DFT results

- a free-standing (100) film of 2 cation layers cut from cubic (Fm-3m) ZrO2, bare, held to its symmetry: one-shot HSE06 on r2SCAN+rVV10 orbitals and geometries (remark: not checked against measurements) energy of the parent bulk crystal relative to the bulk monoclinic (P21/c) phase 174.4 meV per cation